Formula; Case; Theory; Remark; Result
α-cristobalite SiO2(101) surface with 4.9 single silanol groups per nm²; "O atom (in C9H17HfN2O3; bonded to C and O) of the adsorbed product of the step O-Hf(C5H5)(NMe2)2* + O3 → O-Hf(NMe2)2(C5H5O3)* (earlier: HfCp(NMe2)3 binds at O-H and loses NMe2 as HNMe2), adsorption density 0.61 nm⁻²"; r2SCAN+rVV10; the product may have lower forms; "bond length O-C 1.44 Å; bond length O-O 1.45 Å; height above the adsorbate-free surface's top heavy atom 2.3 Å"
hydroxylated monoclinic HfO2(-111), with 2.3 terminal OH and 2.3 bridging OH per nm²; O atom (bonded to C) of intact adsorbed CO, coverage 0.76 per nm²; r2SCAN+rVV10; -; "bond length O-C 1.12 Å; height above the adsorbate-free surface's top heavy atom 1.6 Å"